{"compound": "cubic B3 Cs1 H3", "space_group": "Fm-3m", "system": "substitutional Si impurity at the B site, substitution level 1/24", "method": "MACE-MPA-0 (machine-learned potential)", "remark": "doubtful: the cell's symmetry or starting geometry may have kept it from a lower structure", "substitution energy [eV]": 1.96}
{"compound": "orthorhombic Si3 Sn1", "space_group": "Imm2", "method": "DFT-r2SCAN", "computed band gap [eV]": 0.35}
{"compound": "rhombohedral Cl1 Sb1 Se1", "space_group": "R-3m", "system": "sheet, 3 ML", "method": "HSE12+SOC", "mean electron effective mass [electron masses]": 0.20}
{"compound": "orthorhombic O8 Si2 Sn1 Ti1", "space_group": "Pmmm", "method": "DFT-PBEsol", "remark": "doubtful: the cell and its end members may not have kept one structure", "energy of mixing from TiSiO4 and SnSiO4 in the Pmmm structure [meV/atom]": 14.56}
{"compound": "rhombohedral Ba1 Ge2 Pd1 (11-20) surface", "space_group": "R-3m", "system": "12.8-Å-thick slab", "method": "r2SCAN+SOC", "work function [eV]": 3.29}
{"compound": "hexagonal Se2 Te1 Zn3 (10-10) surface", "space_group": "P6_3mc", "system": "3.5-Å-thick slab", "method": "DFT-r2SCAN", "electron affinity [eV]": 3.20}
{"compound": "orthorhombic Ga1 N1 O1 Zn1 (010) surface", "space_group": "Pmc2_1", "system": "16.7-Å-thick slab", "method": "DFT (LDA)", "computed band gap [eV]": 1.02}
{"compound": "tetragonal Np1 Sb2 Y1", "space_group": "P4/mmm", "method": "DFT-PBEsol", "bulk modulus [GPa]": 67}